Computed values

Formula, Symmetry, System, Functional, Result
Nb4AlC3 MAX phase, -, -, isotropic Eliashberg theory in r2SCAN, superconducting temperature by isotropic Eliashberg theory 0.3 K
Nd2Er3Te6, C2/m, -, isotropic Eliashberg theory in r2SCAN, superconducting temperature by isotropic Eliashberg theory 0.2 K
Ti2Zn3Al3, Pmmm, -, isotropic Eliashberg theory in PBEsol, superconducting temperature by isotropic Eliashberg theory 0.0 K
Sc3Sb2Se, P-3m1, spin-orbit: if heavy, "Eliashberg theory (on r2SCAN's linear response, with PBEsol's spin-orbit correction)", "superconducting temperature by isotropic Eliashberg theory 0.0 K; superconducting temperature by anisotropic Eliashberg theory in r2SCAN, with any correction for spin-orbit coupling 0.0 K; electron-phonon coupling λ 0.26; logarithmic mean energy of the phonons that couple in r2SCAN, with any correction for spin-orbit coupling 18.0 meV; Sommerfeld coefficient γ in r2SCAN, with any correction for spin-orbit coupling 5.93 mJ/(mol K²); product of λ and the phonons' mean square energy in r2SCAN, with any correction for spin-orbit coupling 104 meV²"